Calculations on the (11-20) facet of KRhSe₂ [R-3m] (7.7 Å slab) with TASK yield an E_vac − E_CBM of 2.72 eV. Calculations on Nb₄W₃C₃N₄ [P3m1] with r2SCAN+rVV10 yield a DOS within ~0.4 eV of EF of 0.181 states/eV per atom. Calculations on a neutral Mg vacancy (VMg) in Mg₂RhAl₃ [P6₃/mmc] (cell size N_atoms = 36) with LDA yield a DOS within ~0.4 eV of EF of 0.418 states/eV per atom. With HSE06, we obtain for the (110) facet of Ni₂Ge₃O₈ [C2/m] (14.6 Å slab) an E_vac − E_CBM of 4.11 eV. Calculations on the (11-20) surface of Nb2W3Mo4 [P-3m1] (6.7 Å film) with HSE06 yield a DOS within ~0.2 eV of EF of 0.694 states/eV per atom. Calculations on neutral He in an interstitial position (Heᵢ) in durangite (NaAlAsO₄F) (cell size N_atoms = 32) with mBJ yield a calculated widest band gap in the vicinity of the Fermi level of 6.420 eV and a calculated E_gap (HOMO-LUMO) of 6.420 eV. With HSE06, we obtain for La₄As₃N [Pm-3m] (remark: doubtful: the gap is so narrow that the bands may be crossed or inverted) a calculated energy gap of 0.12 eV. Calculations on Sc3Pd2Ag [P4/mmm] with PET-MAD-S 1.6 (machine-learned potential) yield a V/N of 18.6 Å³/atom. With LDA, we obtain for Yb₂Pd₅Pt [I4/mmm] a V/N of 15.4 Å³/atom. With rVV10, we obtain for BaSbO₃ [C2/m] (remark: doubtful) a direction-averaged hole mass mh (harmonic mean) of 0.628 m_0. With PBEsol, we obtain for a Ge substitutional on Si (GeSi) (site 4 of 8) in ordered Hf₀.₃₇₅Ti₀.₆₂₅Si [Pm] (1-in-16 replacement) a DOS within ~0.4 eV of EF of 0.368 states/eV per atom. With r2SCAN, we obtain for the (11-20) facet of HfTa₂NbN₄ [P3m1] (6.0 Å slab) a mean NN distance of 2.069 Å, a distance between the top and bottom atomic planes of the slab of 4.558 Å and a separation of the closest pair of atoms of 1.976 Å. Calculations on Cl substituting for C in AgBC4N4 [P-43m] (1 in 12) with HSE06 yield a substitution energy of 3.11 eV. With GW (G0W0@HSE06), we obtain for a Sb substitutional on Nb (SbNb) in ilmenite-type LiNbO₃ [R-3] (1-in-8 replacement) a calculated widest band gap in the vicinity of the Fermi level of 6.043 eV and a calculated E_gap (HOMO-LUMO) of 6.043 eV. Experimentally, undoped LiNbO3 (phase not stated) has a band gap of 4.19 eV (6 K, indirect, optical absorption). With PBEsol, we obtain for the (110) surface of Cs2KNiF6 [Fm-3m] (6.3 Å film) a maximum spin magnetic moment on a single atom of 0.768 Bohr magnetons. With LDA, we obtain for the (11-20) facet of Ag₃Al [R-3m] (7.2 Å slab) (remark: doubtful: it includes the strain energy of another functional's geometry) a surface energy γ of 1.24 J m⁻².